Calculated properties

[PBEsol (partly with r²SCAN force constants) + T-matrix and Boltzmann transport] β-Ga2O3, point defect Se(O), threefold (two octahedral Ga neighbors) O site, neutral, averaged over directions (remark: the same calculation in r2SCAN missed its lab check): n_defect for a 10% reduction in κ_L at 300 K = 7.4e+19 per cm³
[r²SCAN] cubic intermetallic Cd3In [Pm-3m], r2SCAN structure (remark: the lattice has imaginary phonons at 295 K in one or more functionals): ⟨v_F⟩ = 15.8 ×10⁵ m/s
[r²SCAN+rVV10] amorphous sp²-BN, one Xe atom, at one cell's bottleneck, in a ring of 7 B and 7 N atoms, centred 1.55 Å from the nearest atom of the undisturbed glass, closest contact Xe to B 2.44 Å, at the transition state (remark: the glass is a bond-switching model; bonds of the glass change): xenon partial charge from Bader analysis = 0.10 e, largest single-atom displacement of the glass network = 1.22 Å, ΔE_strain of the amorphous host = 3.00 eV
[HSE06 on r²SCAN geometries] In-Ga-O in the amorphous phase (In:Ga at. ratio 1:1), O atom (bonded to 3 In and 1 Ga at 1.91 to 2.44 Å), defect-free, quenched sample 1 (remark: such values missed their lab check; a learned potential made the glass): C_Q (e²qQ/h) of ¹⁷O = -2.14 MHz
[scalar-relativistic ωB97M-V] isolated neutral Se–Cd atom pair, lowest electronic state found, relative to the separate atoms (remark: not checked against measurements): interaction energy at a separation of 2.2 Å = -0.615 eV, interaction energy at a separation of 2.4 Å = -0.783 eV
[LAK on r²SCAN geometries] amorphous InGaZnO4 cooled from the melt at 3 K/ps, Ga atom (bonded to 4 O; 3.46 Å from the defect) at interstitial H (charge +1; as a hydroxyl; nearest metals In at 2.5 Å, In at 2.7 Å, In at 2.7 Å, Zn at 2.7 Å and Ga at 2.7 Å) (remark: such values missed their lab check; a learned potential made the glass): ⁷¹Ga quadrupolar coupling constant C_Q = 9.3 MHz
[r²SCAN + Boltzmann transport with a constant relaxation time] SrRu2As2 [I4/mmm], r2SCAN structure (remark: this method missed its lab check on Hall coefficients for a constant mean free path; the mean Hall coefficient's sign depends on the scattering that is assumed): ordinary Hall effect (OHE) coefficient in a weak a-axis magnetic field at 295 K (negative for electrons) = 4.67 ×10⁻¹⁰ m³/C, R_H (ordinary, B → 0, B ∥ c, T = 295 K, negative if electron-like) = -10.0 ×10⁻¹⁰ m³/C, directional mean of the ordinary Hall coefficient for ω_cτ ≪ 1 at 295 K (R_H < 0 for electrons) = -0.233 ×10⁻¹⁰ m³/C
[ωB97X-D3(BJ)] gaseous SO(OH), name: hydroxooxosulfur: harmonic frequency 1 of 6 (lowest to highest) = 100 cm⁻¹, harmonic frequency 2 of 6 (lowest to highest) = 410 cm⁻¹, harmonic frequency 3 of 6 (lowest to highest) = 828 cm⁻¹, harmonic frequency 4 of 6 (lowest to highest) = 1083 cm⁻¹, harmonic frequency 5 of 6 (lowest to highest) = 1231 cm⁻¹, harmonic frequency 6 of 6 (lowest to highest) = 3786 cm⁻¹
[r²SCAN] Ga-Zn-O in the amorphous phase (Ga:Zn at. ratio 2:1), O atom (bonded to 2 Ga and 1 Zn; 3.40 Å from the defect) at an O vacancy holding one H (charge -1; as H on metal; the missing O was bonded to 2 Ga and 1 Zn; nearest metals Ga at 1.3 Å, Ga at 2.0 Å, Zn at 2.1 Å, Ga at 3.1 Å and Ga at 3.3 Å) (remark: not checked against measurements; a learned potential made the glass; metals trap two of the electrons, and in HSE06 such forms are almost never as stable as charge +1; without the cell's charged background, about 0.2 eV higher per unit of positive charge; with the core hole its sign may differ): O 1s binding energy shift without final-state effects, relative to the O average in the defect-free film = 0.05 eV, initial-state O 1s core-level binding energy shift relative to the same atom in the defect-free structure = 0.08 eV
[r²SCAN] amorphous oxide with a metal composition of In:Ga:Zn = 1:4:1, Zn atom (bonded to 5 O; 2.45 Å from the defect) at interstitial H (charge +1; as a hydroxyl; nearest metals Ga at 2.3 Å, Zn at 2.5 Å, Ga at 2.5 Å, Ga at 2.5 Å and Zn at 2.8 Å) (remark: such values missed their lab check; a learned potential made the glass): ⁶⁷Zn C_Q = 9.1 MHz, asymmetry parameter of the nuclear quadrupole interaction = 0.27
[r²SCAN] amorphous oxide with a metal composition of In:Ga:Zn = 1:1:2, Zn atom (neighbours O at 1.87, 1.96 and 1.99 Å; nearest metal Zn at 2.73 Å; 4.22 Å from the defect) at an O vacancy holding one H (charge 0; as H on metal; the missing O was bonded to 1 Ga and 2 Zn; nearest metals Ga at 1.8 Å, Zn at 2.1 Å, Zn at 2.7 Å, Zn at 2.8 Å and Zn at 3.7 Å) (remark: a learned potential made the glass; it may ionize in a larger cell; this form is never the stable one in HSE06): s-orbital spin population in the atom's PAW sphere = 0.025 electrons, p-orbital spin population in the atom's PAW sphere = 0.028 electrons, local d spin magnetization in the PAW sphere = 0.014 electrons
[r²SCAN+rVV10 with PBEsol's Born charges and ε∞] Ruddlesden-Popper Sr2TiO4 with Sr-site Pb substitution (x = 1/4 per formula unit), stress-free, space group Cm, the ideal Ruddlesden-Popper cell's axes a ≤ b, single domain at 0 K and fixed strain (remark: this method missed its lab check; the cell is polar, so this may be a frozen ferroelectric's response): average static dielectric constant = 58.1, static k-value in the a direction = 84.0, static dielectric tensor component ε_bb = 67.7, ε_c(0) = 22.6
[transition-state theory on rev-vdW-DF2//r²SCAN+rVV10] Ru(0001) (clean surface), (diisopropylamino)silane adsorbed on a full inhibitor layer of aniline (bound by aniline → C6H6N* + ½ H2; 1.9 per nm²), 1.57 nm² cell (remark: not checked against measurements; with estimated vibrations): Arrhenius desorption activation energy of the intact molecule at 250 °C = 2.84 eV, log10 k_des (k_des in s⁻¹) for desorption of the intact molecule at 150 °C = -15.8, log10 k_des (k_des in s⁻¹) for desorption of the intact molecule at 250 °C = -9.3, log10 k_des (k_des in s⁻¹) for desorption of the intact molecule at 350 °C = -4.9
[B2GP-PLYP-D3(BJ)//ωB97X-D3(BJ)] gas-phase dissociation Ge(hmds) → Ge + hmds, hmds: bis(trimethylsilyl)amido (remark: not checked against measurements; an atom's spin-orbit lowering may be too small): ΔE_diss(0 K) = 3.94 eV
[r²SCAN+rVV10] H-covered diamond(111), reaction CH3(g) + H* → CH4(g) (abstraction by a radical) at a surface C atom, 0.88 nm² cell: Bader net atomic charge on the reacting H atom, transition state = 0.13 e
[GGA-PBEsol] 6-atom Co cluster on bare β-Si3N4(0001), unreacted with the surface (remark: the same calculation in r2SCAN+rVV10 missed its lab check; an atom lies within the surface; the surface is metastable, as it has a lower form): energy of the heaped or upright form less the flat-lying form = 0.85 eV